First-principles data

At the SevenNet-0 (machine-learned potential) level, BeMgO2 (P3m1) (+1.5% uniaxial strain along [1-100], other dimensions held) shows a strain energy per atom of 1.217 meV atom⁻¹ and an axial stress under uniaxial loading (tensile positive) of 2.609 GPa.